With r²SCAN, we obtain for NbSi$_7$C$_8$ (space group Cm) a formation energy of -0.2 eV/atom.
With PET-OMAD-S (machine-learned potential), we obtain for In$_4$P$_3$As (space group I$\bar{4}$2m) a bulk modulus of 62 GPa.
Calculations on lead fluosilicate (PbSiF$_6$) (space group R$\bar{3}$) (-0.5% biaxial strain in the (10-10) plane) with PBEsol (remark: doubtful) yield a hole mass (harmonic mean over directions) of 4.292 m_e.
With PET-OMAD-S+D3(BJ) (machine-learned potential), we obtain for Sn$_2$S$_3$Se (space group P2$_1$/m) a formation energy of -0.5 eV/atom.